Calculated properties

r²SCAN run on HfB2 in P6/mmm, C diffusing interstitially, rate-limiting transition state for 3D diffusion, C with 2 B and 2 Hf neighbors (remark: rough, from a coarse k-mesh) finished: defect relaxation volume = 10.6 Å3
DD-r2SCAN run on zircon (ZrSiO4), P–Al complex (P_Si–Al_Si), lowest formation energy configuration for each q (remark: not checked against measurements) finished: Ω_rel at q = 0 = 2.7 Å3, strain derivative of the formation energy in charge state 0 under tensile biaxial strain in the (001) plane = -29 meV/%, formation energy change per unit tensile strain under [100] uniaxial stress, defect charge 0 = -14 meV/%
DD-r2SCAN run on wurtzite GaN in P63mc, Fe on Ga's site next to Mg on Ga's site, in its lowest form at each charge (remark: not checked against measurements) finished: trace of the relaxation volume tensor for q = -1, E_F at the VBM = 4.1 Å3, relaxation volume at charge -1, Fermi level at the bottom of the conduction band = -1.9 Å3, strain derivative of the defect formation energy, dE_f/dε, for biaxial tension in the (001) plane, q = -1, E_F at the VBM = -76 meV/%, strain derivative of the defect formation energy under uniaxial tension along [100], charge state -1, Fermi level at the VBM = -26 meV/%
HSEsol run on theta-Al2O3 in C2/m, Mg–Mg complex (Mg_Al–Mg_Al), lowest formation energy configuration for each q (remark: not checked against measurements) finished: Ω_rel at q = 0 = 11.6 Å3
HSE run on α-quartz SiO2 in P3221, C on Si's site next to S on O's site, in its lowest form at each charge (remark: not checked against measurements) finished: trace of the relaxation volume tensor for q = +1, E_F at the VBM = -5.8 Å3, relaxation volume at charge +1, Fermi level at the bottom of the conduction band = 11.0 Å3
DD-r2SCAN run on bixbyite Y2O3, Si–Hf complex (Si_Y–Hf_Y), lowest formation energy configuration for each q (remark: not checked against measurements) finished: trace of the relaxation volume tensor for q = -1, E_F at the VBM = -1.4 Å3, relaxation volume at charge -1, Fermi level at the bottom of the conduction band = -6.0 Å3
r²SCAN run on monoclinic HfO2 in P21/c, Al on Hf's site next to Ta on Hf's site, in its lowest form at each charge (remark: not checked against measurements) finished: Ω_rel at q = 0 = -7.6 Å3, strain derivative of the formation energy in charge state 0 under tensile biaxial strain in the (001) plane = 245 meV/%, formation energy change per unit tensile strain under [100] uniaxial stress, defect charge 0 = 51 meV/%
HSE run on zinc-blende GaP, C in an interstitial position, in the lowest-lying minimum on its diffusion path (remark: not checked against measurements) finished: trace of the relaxation volume tensor for q = +2, E_F at the VBM = 15.5 Å3, relaxation volume at charge +2, Fermi level at the bottom of the conduction band = 9.0 Å3
DD-r2SCAN run on beta-Ga2O3, vacancy–In complex (Va_O–In_Ga), lowest formation energy configuration for each q (remark: the pair may not be bound; not checked against measurements) finished: trace of the relaxation volume tensor for q = +2, E_F at the VBM = 11.8 Å3, relaxation volume at charge +2, Fermi level at the bottom of the conduction band = 26.2 Å3, strain derivative of the defect formation energy, dE_f/dε, for biaxial tension in the (001) plane, q = +2, E_F at the VBM = -145 meV/%, strain derivative of the defect formation energy under uniaxial tension along [100], charge state +2, Fermi level at the VBM = 15 meV/%
HSE run on HfSiO4 in I41/amd, N on O's site next to a vacancy of O, in its lowest form at each charge (remark: not checked against measurements) finished: trace of the relaxation volume tensor for q = -1, E_F at the VBM = -0.5 Å3, relaxation volume at charge -1, Fermi level at the bottom of the conduction band = -4.5 Å3, strain derivative of the defect formation energy, dE_f/dε, for biaxial tension in the (001) plane, q = -1, E_F at the VBM = -6 meV/%, rate of change of the formation energy with uniaxial-stress tensile strain along [100], q = -1, Fermi energy at the valence band edge, lowest value over orientations = -10 meV/%, maximum strain derivative of the defect formation energy over orientations, uniaxial tension along [100], charge state -1, Fermi level at the VBM = 5 meV/%
HSE run on 4H-SiC in P6_3mc, N–Ga complex (N_C–Ga_Si), lowest formation energy configuration for each q (remark: not checked against measurements) finished: Ω_rel at q = 0 = 1.5 Å3, strain derivative of the formation energy in charge state 0 under tensile biaxial strain in the (001) plane = -38 meV/%, formation energy change per unit tensile strain under [100] uniaxial stress, defect charge 0 = -15 meV/%
r²SCAN run on zinc-blende GaAs in F-43m, Hf on Ga's site, in its lowest form at each charge finished: trace of the relaxation volume tensor for q = +1, E_F at the VBM = 13.6 Å3, relaxation volume at charge +1, Fermi level at the bottom of the conduction band = 31.3 Å3, strain derivative of the defect formation energy, dE_f/dε, for biaxial tension in the (001) plane, q = +1, E_F at the VBM = -70 meV/%, strain derivative of the defect formation energy under uniaxial tension along [110], charge state +1, Fermi level at the VBM = -35 meV/%
r²SCAN run on HfC in Fm-3m, one B atom captured by the Hf monovacancy, B adjacent to 4 C, with C of the host shifted off the regular lattice sites (remark: rough, from a coarse k-mesh) finished: defect relaxation volume = -4.8 Å3
HSE run on ordered Hf0.5Zr0.5O2 in Pc, N–N complex (N_O–N_O), ordered alloy, ground-state structure in each charge state (remark: not checked against measurements) finished: trace of the relaxation volume tensor for q = +3, E_F at the VBM = 12.5 Å3, relaxation volume at charge +3, Fermi level at the bottom of the conduction band = 17.8 Å3
HSE run on wurtzite AlN, H–Hf complex (H_i–Hf_Al), lowest formation energy configuration for each q (remark: the pair may not be bound; not checked against measurements) finished: trace of the relaxation volume tensor for q = +2, E_F at the VBM = 10.1 Å3, relaxation volume at charge +2, Fermi level at the bottom of the conduction band = 24.1 Å3, strain derivative of the defect formation energy, dE_f/dε, for biaxial tension in the (001) plane, q = +2, E_F at the VBM = -53 meV/%, rate of change of the formation energy with uniaxial-stress tensile strain along [100], q = +2, Fermi energy at the valence band edge, lowest value over orientations = -24 meV/%, maximum strain derivative of the defect formation energy over orientations, uniaxial tension along [100], charge state +2, Fermi level at the VBM = -16 meV/%
r²SCAN run on Ti3SiC2 in P6_3/mmc, one O atom captured by the Ti monovacancy, energetically most favorable Ti site, O adjacent to 3 Ti, one Si atom leaving its site to form the antisite Si_Ti (remark: rough, from a coarse k-mesh) finished: defect relaxation volume = -0.2 Å3